Calculated properties

crystal; space group; case; theory; remark; specific surface energy [J/m²]
HgZn4S2Te3; R3m; (11-20) face, 8.3 Å thick film; PBEsol; -; 0.16
HfV2WN2; P4mm; (110) face, 4.3 Å thick film; MS1; doubtful: it includes the strain energy of another functional's geometry; 1.96
Bi2Se2Te; Immm; (100) surface, 6.4 Å film; CHGNet 0.3.0 (machine-learned potential); -; 0.22
MnFeAl; I4mm; (100) face, 9.3 Å thick film; PET-OMat-S (machine-learned potential); -; 2.41